Al2Cu in P4/mmm
functional: r2SCAN
remark: doubtful: it includes the strain energy of another functional's geometry
ΔHf: -0.04 eV atom⁻¹
experiment: Al2Cu (I4/mcm): formation enthalpy -9.75 kcal/mol (298 K)

NaLiSc₂Se₄ in P4/mmm, #123
functional: rev-vdW-DF2
ΔHf: -1.48 eV atom⁻¹

SnSi₄C₅ in P3m1, #156
functional: PBE
remark: doubtful: it includes the strain energy of another functional's geometry
ΔHf: 0.06 eV atom⁻¹

Cu₈S₇Se in P3m1, #156
functional: PBE
remark: doubtful: it includes the strain energy of another functional's geometry
ΔHf: -0.14 eV atom⁻¹

GdLaPt₄ in F4̄3m, #216
functional: r2SCAN
remark: doubtful: it includes the strain energy of another functional's geometry
ΔHf: -1.15 eV atom⁻¹

ScIn₂GaO₆ in R3, #146
functional: PBE
ΔHf: -2.06 eV atom⁻¹

NbMoS2Se2 in P3m1
functional: SCAN
remark: doubtful: it includes the strain energy of another functional's geometry
ΔHf: -0.92 eV atom⁻¹

Sr2TiRuO6 in P4/mmm
functional: SevenNet-0 (machine-learned potential)
ΔHf: -2.49 eV atom⁻¹

Ba3ZrHf2O9 in P-3m1
functional: PBEsol
remark: doubtful: it includes the strain energy of another functional's geometry
ΔHf: -3.45 eV atom⁻¹

NiCoIn in P6₃/mmc, #194
functional: PBE
ΔHf: 0.19 eV atom⁻¹

RbCuO in I4/mmm, started as I-4m2
functional: revPBE+D3(BJ)
ΔHf: -0.87 eV atom⁻¹

Hf₂Ti₂NbN₅ in Imm2, #44
functional: MACE-MPA-0 (machine-learned potential)
ΔHf: -1.63 eV atom⁻¹

Fe₂PtNi in Pmm2, #25
functional: PBE
remark: doubtful: it includes the strain energy of another functional's geometry
ΔHf: -0.13 eV atom⁻¹

Pb3HfZr2O9 in P3m1
functional: LAK
ΔHf: -2.87 eV atom⁻¹

Sc6Cr2In in Immm
functional: PBE
ΔHf: 0.01 eV atom⁻¹

Si4Ge2CSn in P3m1, P3m1 order with 27% unlike pairs
functional: PBEsol
ΔHf: 0.32 eV atom⁻¹